Crystal, Space group, Case, Method, Result, measured
TaNi2Al5, "I4/mmm, No. 139", "(100) surface plane, 5.9 Å thick", SG4, electron work function 4.40 eV, -
ordered Mg0.5Cd0.5S0.75Te0.25, "R3m, No. 160", "(11-20) surface plane, 10.5 Å thick", r2SCAN, surface formation energy 0.41 J m⁻², -
TaPd6Zn, P4/mmm, -, PBEsol, electronic density of states near the Fermi level (within about 0.4 eV) 0.488 states/eV per atom, -
Cs2TaCl6, "P-3m1, No. 164", -, vdW-DF-C09, formation energy per atom -2.01 eV per atom, "Cs2TaCl6 (Fm-3m): formation enthalpy -1711 kJ/mol, or -1.97 eV/atom (single crystal, 298 K)"
Hf2S3Se, Pm, "sheet, 1 layer", optB88-vdW, harmonic mean of the directional hole effective masses 0.234 m0, -
Ca3Au2Zn2Sb4, "P-3m1, No. 164", "magnesium replacing calcium (Mg_Ca) (12-fold site), on 1 of 9 sublattice sites", r2SCAN, unit-cell edge length a 4.576 Å; c 15.50 Å; mean dopant-site bond length (CN = 12) 3.374 Å; volume change per atom -0.804 %, -
CaGeSeO6, "P312, No. 149", "(11-20) surface plane, 9.8 Å thick", HISS+SOC, calculated lowest direct bandgap 5.106 eV, -
Ti4GeN2, "Cmcm, No. 63", "lead replacing titanium (Pb_Ti) (14-fold site), on 1 of 24 sublattice sites", r2SCAN, electronic density of states near the Fermi level (within about 0.4 eV) 0.495 states/eV per atom, -
Rb2AgVSe4, "Fddd, No. 70", "(100) surface plane, 7.4 Å thick", r2SCAN, surface formation energy 0.69 J m⁻², -
WSe3O12, C2, -, r2SCAN, volumetric mass density 6.556 g/cm^3; mean nearest-neighbour (NN) spacing 1.804 Å; unit-cell edge length a 9.650 Å; cell length b 7.947 Å; c 4.592 Å; β angle of the conventional unit cell 118.2 °, -
Ti5Se4, "I4/m, No. 87", "lanthanum replacing titanium (La_Ti) (7-fold site), 6.67% La doping", r2SCAN, c 3.575 Å; mean dopant-site bond length (CN = 7) 2.922 Å; volume change per atom 7.774 %, -
Sr5Au2Ga, "Fmmm, No. 69", "neutral gallium vacancy defect (v_Ga), 32 atoms per supercell", r2SCAN, mean radial displacement of the defect's first coordination shell (positive outward) 0.083 Å; largest displacement magnitude among host-lattice atoms 0.176 Å, -
Mg3Y3AuCu2, "P-62m, No. 189", "(10-10) surface plane, 19.2 Å thick", PBEsol, electron work function 3.16 eV, -
Pt2ZnGa2, "P4/mbm, No. 127", -, PET-OMat-S (machine-learned potential), polycrystalline shear modulus in the Voigt-Reuss-Hill approximation 34.68 GPa; VRH Young's modulus 95.72 GPa; C11 179.6 GPa; C12 122.9 GPa; C13 117.2 GPa; C33 140.7 GPa, -
MnCuGa, P-62m, "(10-10) surface, 14.1 Å film", r2SCAN+rVV10, net magnetic moment μ 1.28 Bohr magnetons per atom, -
Pd3PtCu2Al2, "Fmm2, No. 42", -, HSE06, electronic density of states near the Fermi level (within about 0.4 eV) 0.216 states/eV per atom; frequency of the highest optical mode at Γ in the computed cell 330.6 cm-1; excess enthalpy over a mechanical mixture of Pmmm Pt2CuAl and Pmmm Pd2CuAl -4.663 meV per atom, -
AgNCO, "P2_1/m, No. 11", -, HSE06+D3, calculated max. energy gap near EF 4.481 eV; calculated occupied-unoccupied gap 4.481 eV, -
Zr2N2Te, "P-3m1, No. 164", "niobium replacing zirconium (Nb_Zr), on 1 of 12 sublattice sites", r2SCAN, unit-cell edge length a 3.693 Å; c 7.053 Å; mean dopant-site bond length (CN = 4) 2.068 Å; volume change per atom -0.753 %, -
Ag3AsS4, Pmn21, "Ga substituting for Ag (site 1 of 2), 1 in 12", PBEsol, calculated occupied-unoccupied gap 0.427 eV, -
ZrIrCu, "Cmcm, No. 63", -, HSE03, electronic density of states near the Fermi level (within about 0.2 eV) 0.496 states/eV per atom, -
Pt4NiGa, "Cmmm, No. 65", "(100) surface plane, 7.8 Å thick", PBEsol+SOC, electronic density of states near the Fermi level (within about 0.2 eV) 1.035 states/eV per atom; largest atomic spin magnetic moment 0.429 μB; maximum absolute local orbital moment 0.043 μB, -
NbMo2Si6, "C222, No. 21", "hafnium replacing molybdenum (Hf_Mo), on 1 of 8 sublattice sites", r2SCAN, substitution energy E_sub 0.08 eV, -
TiSe2, R-3m, "sheet, 1 layer", LDA (VWN), electronic density of states near the Fermi level (within about 0.2 eV) 0.330 states/eV per atom, -
IrTe5, C2/m, "(010) surface, 4.1 Å film", LDA, electron work function 4.47 eV, -